DFT results

compound	symmetry	case	functional	remark	ΔE relative to the Pna21 configuration [meV atom⁻¹]
BeTe2Zn	No. 6	ordered Pm structure with 58% unlike-atom pairs	AM05	doubtful: it includes the strain energy of another functional's geometry	9.450